alpha-Tl2TeO3 (Pban)
functional: r²SCAN+rVV10
electron effective mass parallel to the layers: 0.76 m0
m_e* (DOS): 0.68 m0
effective density of states for electrons at T = 300 K: 1.4e+19 per cm³
E_CB2 − E_CB1: 0.07 eV
hole effective mass m_h*: 1.5 m0
hole mass m_h along the layers: 1.5 m0

CaLaPt2Zn2 (P-3m1)
functional: r2SCAN
3d-projected local density of states at the Fermi level per eV per calcium atom: 0.48
5d-projected local density of states at the Fermi level per eV per lanthanum atom: 1.10
4f-projected local density of states at the Fermi level per eV per lanthanum atom: 0.086
5d-projected local density of states at the Fermi level per eV per platinum atom: 0.19
3d-projected local density of states at the Fermi level per eV per zinc atom: 0.009

trigonal mercury neptunium sulfide HgNpS2 (No. 164)
functional: r²SCAN+rVV10
E_f: -1.24 eV atom⁻¹

cubic yttrium tin antimonide Y4SnSb3 (No. 221)
functional: r²SCAN+rVV10
interband contribution to ε_2 at 3 eV: 10
interband contribution to ε_2 at 5 eV: 9.1